Formula & Case & Functional & Remark & Result \\
\hline
Si-terminated bare CoSi$_2$(111) surface (outermost trilayer Si-Co-Si) & surface Co atom (bonded to 7 Si, and to Br of the adsorbate; 0.5 Å below the adsorbate-free surface's top heavy atom; one of 2 alike) beside reacted Br2 (split into 2 × Br (on Co and Si)), adsorbed at an areal density of 0.91/nm² & r²SCAN ΔSCF on r²SCAN+rVV10 geometries & its lab check passed, but had no case like this; other products may be lower & core-level Co 2p3/2 binding-energy shift (relative to the substrate's own line) -0.31 eV; initial-state part of the Co 2p3/2 shift (relative to the substrate's own line) -0.13 eV; final-state (screening) part of the Co 2p3/2 shift (relative to the substrate's own line) -0.18 eV \\
Co(0001) (clean surface) & surface Co atom (bonded to 9 Co, and to F of the adsorbate; 0.1 Å above the adsorbate-free surface's top heavy atom; one of 3 alike) beside intact adsorbed MoF6, adsorbed at an areal density of 1.19/nm² & RPBE ΔSCF on r²SCAN+rVV10 geometries & its lab check passed, but had no case like this; at best metastable, as a reacted form is lower; about the mean of a spin-split line & core-level Co 2p3/2 binding-energy shift (relative to the substrate's own line) -0.18 eV \\